EV93 run on Ni4MnPd4 (I4/mmm) finished: net spin moment = 0.85 μ_B/atom
PBEsol run on Zn6Fe (Fm-3m), (111)-layered antiferromagnetic order finished: net spin moment = 0.00 μ_B/atom
LDA run on CoTa (Pm-3m), (001)-plane biaxial strain: -3% (remark: not the ground state) finished: net spin moment = 0.08 μ_B/atom
PBEsol run on PuRuB4 (Cmmm), +3% uniaxial strain along [010] (remark: not the ground state) finished: net spin moment = 0.75 μ_B/atom
PBEsol run on Al4CoFe3 (P4/mmm), 8 GPa finished: net spin moment = 0.22 μ_B/atom
r2SCAN run on H4Pb2CuO4Br2 (P4mm) finished: net spin moment = 0.08 μ_B/atom
r2SCAN run on Cr2VHf2N5 (R3m) (remark: doubtful) finished: net spin moment = 0.20 μ_B/atom
PBEsol run on Ta2AlTiO8 (I-4), fixed YAlTa2O8 cell finished: net spin moment = 0.08 μ_B/atom
PBEsol+SOC run on AgUP2 (I4/mmm) (remark: doubtful) finished: net spin moment = 0.18 μ_B/atom
PBEsol run on MnCuIn2S4 (Amm2) finished: net spin moment = 0.52 μ_B/atom
mTASK run on Ni3Co3Ru (R3m) finished: net spin moment = 1.28 μ_B/atom
PBEsol run on U2Ni2In (P4/mbm), +0.8% biaxial strain in the (001) plane finished: net spin moment = 0.44 μ_B/atom
LDA (VWN) run on Co2ZrP2 (I4/mmm) finished: net spin moment = 0.15 μ_B/atom
SCAN+rVV10 run on Cu2CoO3 (Pmmn) finished: net spin moment = 0.56 μ_B/atom
r2SCAN run on Fe3Ag2Ge (R-3m) (remark: not the ground state) finished: net spin moment = 1.33 μ_B/atom
r²SCAN-L run on Sr3Fe2CuO8 (Pmmm) finished: net spin moment = 0.53 μ_B/atom